| compound | symmetry | system | method | remark | result |
|---|---|---|---|---|---|
| Ru(EtCp)2 adsorbed on Al-terminated RuAl(100) precovered with 1.9 CH3CH(CH2)CH3 per nm² | - | periodic surface cell of 1.61 square nanometres | rev-vdW-DF2 | this method missed its lab check on clean surfaces | E_ads (negative if bound) -1.14 eV; weakening of adsorption relative to the clean surface (positive if weaker) -0.39 eV |
| vapor-phase ligand metathesis of RhCl3 with SiH(CH3)3 giving RhHCl2 and SiCl(CH3)3 | - | - | r²SCAN-D4//ωB97X-D3(BJ) | not checked against measurements; the saddle lies below the separated products; a ground state's spin is unsure | activation enthalpy ΔH‡ at 298 K for the singlet pathway from isolated reactants -141.3 kJ/mol |
| aqueous Si-Si bond cleavage of SiF-Si by OH⁻ plus N(CH3)4⁺, ten-atom silicon cage capped with H, corner site, as on the (111) face (cluster model) | - | associative route in 1 M pre-associated etchant with 3 extra explicit solvent waters | ωB97M-V/SMD//B3LYP-D4 | this method missed its lab check | gas-phase ΔEel part of the activation Gibbs energy at 25 °C -55.4 kJ/mol; continuum solvation contribution to the Gibbs energy of activation at 25 °C 36.2 kJ/mol; ZPE part of the Gibbs barrier (25 °C) 4.2 kJ/mol; finite-temperature enthalpy correction to the Gibbs free energy barrier (without ZPVE) at 25 °C 0.4 kJ/mol; entropy correction (-TΔS) to the Gibbs activation energy at 25 °C 56.8 kJ/mol |
| (101)-oriented alpha-cristobalite SiO2 with 4.9 Q3 Si-OH surface sites per nm² | - | band of the Si-O stretch of OH bonded to Hf and Si (mixed with the C-C stretch of CH3 bonded to C; one mode per cell) at the reacting site after the step O-H* + Hf(OiPr)4 → O-Hf(OiPr)3* + iPrOH, slab model with a cell area of 1.6 nm² | rev-vdW-DF2 | the product may have lower forms | mean bond distance of the stretching bonds 1.673 Å |
| titanium (Ti) | No. 194 | freestanding nanowire (growth direction [0001], diameter 0.79 nm), 13 atoms per period | r2SCAN | not checked against measurements; partly reconstructed from the ideal cut; magnetic here, unlike the bulk, perhaps spuriously | formation energy per atom relative to the parent bulk crystal at 0 K 1.191 eV/atom; effective surface energy γ_eff at 0 K (excess energy per nominal area) 2.17 J/m2 |
| monoclinic hafnia | No. 14 | W-vacancy pair (W_Hf–v_O), charge +1, spin 1/2, on the O site with 4 Hf at a mean 2.20 Å, about C1 symmetry, nucleus: W with 6 O at 1.94 to 2.21 Å, part of the defect and with the most spin | DD-PBE0 on HSE06 geometries | transition-metal guests' couplings missed their lab check; much of the isotropic part may be the PAW potential's error; the PAW potential made test molecules' isotropic parts too large; the orbital term is left out, and may be large; the isotropic part lacks core polarization | isotropic hyperfine parameter a for ¹⁸³W -168 MHz |
| surface reaction Hf(NH2)F2_ads → Hf(NH2)F_ads + F_ads on HfN(100), Hf/N termination | - | - | rev-vdW-DF2 | - | Hf-F bond length in the transition state (breaking bond) 3.52 Å; magnitude of the imaginary frequency at the transition state in the rigid-slab approximation 79 1/cm; Bader charge on the adsorbate in the transition state (net) -1.01 e; ΔZPE‡ (forward) -0.02 eV |
| boundary diffusion of B in hcp Ru along the (10-12)[1-210] symmetric tilt boundary | - | - | RPBE | the same calculation in r2SCAN missed its lab check | activation enthalpy of diffusion in the [1-210] direction, including any defect formation enthalpy 0.81 eV; activation enthalpy of diffusion in the [10-1-1] direction, including any defect formation enthalpy 2.34 eV; activation energy difference relative to bulk diffusion, along the easiest direction -0.86 eV; lowest grain-boundary diffusion activation energy relative to bulk, including the segregation energy -1.72 eV |